DFT results

[HSE12s] LaYSeTe (space group R3m): near-Fermi-level density of states (DOS, window half-width ≈ 0.2 eV) = 0.358 states/eV per atom, mean magnitude of the group velocity on the Fermi surface = 4.981 10⁵ m/s
[r2SCAN] ScAgCuIn (space group F-43m), under biaxial strain of +2% in the (001) plane, other dimensions fixed: lowest Γ-point phonon frequency excluding acoustic modes (imaginary reported as negative) = 90.78 1/cm
[r2SCAN] Au₂ZnSnS₃Te (space group Cm) (remark: without LO-TO splitting): ω_max(Γ) = 339 1/cm
[PBEsol] Mg2CdZnO4 (space group Amm2): bulk modulus B = 119 GPa